compound	space group	system	theory	remark	electron affinity χ [eV]
Zn5SSe2Te2	I-4m2	(100) surface, 6.1 Å film	r2SCAN+D4	-	3.52
CdHgZn₃Te₅(112̄0)	R3m	film 4.4 angstroms in thickness	GGA-PBEsol	-	3.34
In₃PAs₂(100)	Imm2	film 8.5 angstroms in thickness	r²SCAN	-	3.94
Cd3HgS3Se	Cm	(010) surface, 10.4 Å film	HSE	-	4.18
MgCd₂Te₃(110)	Cmc2₁	film 9.0 angstroms in thickness	GGA-PBEsol	-	3.64
Ga₂AlAsTe₃(010)	Cm	film 8.2 angstroms in thickness	r²SCAN	-	4.11
CaTlSbCl6	P312	(11-20) surface, 7.0 Å film	r²SCAN	-	3.49
WSTe	-	neutral vacancy on the tellurium sublattice in a sheet, 48-atom supercell	r²SCAN	doubtful	4.93
AcAt₃(0001)	P6₃/m	film 9.8 angstroms in thickness	SCAN+rVV10	-	2.78
InGa3Se3S	-	Fe substituting for Ga (next to 1 In, 1 S and 2 Se) in a sheet, 1 in 12	optPBE-vdW	-	5.07
Mo₃S₃SeTe₂	Cm	two-dimensional structure, layer count 1	r2SCAN+rVV10	doubtful	3.52
HfPt2S2Se4	C2/m	sheet, 2 layers	rVV10	-	4.84
CsSrCl₃(100)	P4/mbm	film 15.5 angstroms in thickness	HSE	-	1.78
InGaNSb(100)	Pmn2₁	film 11.5 angstroms in thickness	HISS	doubtful: this k-mesh is coarse for a metal	4.08
CdZn₂Te₃(010)	Imm2	film 13.2 angstroms in thickness	vdW-DF2	-	4.33
Ca2SiS4	Fddd	(010) surface, 11.9 Å film	N12	-	3.03